At the r2SCAN molecular dynamics level, one impact of a neutral 25 eV Ar atom on hydroxylated monoclinic HfO2(001), with 7.6 bridging OH per nm² (incident along the normal, aimed at a point 0.1 Å from the highest Hf atom, on a line that passes 1.83 Å from O at the top and 1.78 Å from O 0.3 Å below the top, slab at 0 K, depths below the host's highest atom, negative above it) (remark: one trajectory, not a mean) shows a potential energy gain after 38.9 fs of 5.66 eV, a potential energy gain after 47.9 fs of 4.32 eV, a potential energy gain after 56.9 fs of 5.89 eV, a potential energy gain after 65.9 fs of 7.21 eV, a potential energy gain after 74.9 fs of 8.00 eV and a potential energy gain after 115 fs of 8.24 eV.